According to DFT (r2SCAN), VFeSi [Pnma] has a crystallographic density D_x of 6.03 g/cc, a formation energy with respect to competing phases of 18 meV/atom, an E_coh per atom of 5.09 eV/atom and a DOS at the Fermi level of 0.52 per eV per atom.